First-principles data

crystal & system & functional & remark & ¹⁷O quadrupolar coupling constant C_Q [MHz] & η$_{Q}$ \\
\hline
amorphous InGaZnO4 (cooled at 3 K/ps) & O atom (neighbours Ga at 1.82 Å (which has 4 O), In at 2.14 Å (6 O), In at 2.22 Å (5 O), In at 2.62 Å (5 O); 2.41 Å from the defect) at an O vacancy holding one H (charge +1; as H on metal; the missing O was bonded to 2 In and 1 Ga; nearest metals Ga at 1.8 Å, In at 2.0 Å, In at 2.4 Å, Zn at 3.2 Å and Zn at 3.3 Å) & r2SCAN & such values missed their lab check; a learned potential made the glass; the sign means little, as η is near 1 & -2.87 & 1 \\